Within PBEsol + Boltzmann transport with a constant mean free path, LuPdGe (space group Imm2) (r2SCAN structure, axes a < c < b) (remark: not checked against measurements) is found to have a transverse orbital magnetoresistance Δρ/ρ (averaged over three axes, with field times mean free path at 100 T nm) of 3.8 %, a transverse orbital magnetoresistance Δρ/ρ (averaged over three axes, with field times mean free path at 1000 T nm) of 100 %, a longitudinal orbital magnetoresistance Δρ/ρ (averaged over three axes, with field times mean free path at 100 T nm) of 1.5 % and a longitudinal orbital magnetoresistance Δρ/ρ (averaged over three axes, with field times mean free path at 1000 T nm) of 25 %.